| Compound | Space group | Theory | Remark | Energy required to release Te as the elemental solid [eV per Te atom] |
|---|---|---|---|---|
| monoclinic NaAsTe2 | C2 | r2SCAN+rVV10 | the crystal is unstable | 0.02 |